Simulation summary

| crystal | system | functional | remark | mean Bader charge of Li [e] | mean Bader charge of Hf [e] | mean Bader charge of Zr [e] | mean Bader charge of O [e] |
|---|---|---|---|---|---|---|---|
| tetragonal (P42/nmc) Hf0.5Zr0.5O2 with Li on 6.25% of the cation sites and compensating vacancies on 4.69% of the O sites | stress-free, one quasi-random Hf15Zr15Li2O61 cell | r2SCAN+rVV10 | the tetragonal cell is distorted, and is tetragonal only on average; nearer to cubic than to tetragonal | 0.91 | 2.73 | 2.69 | -1.36 |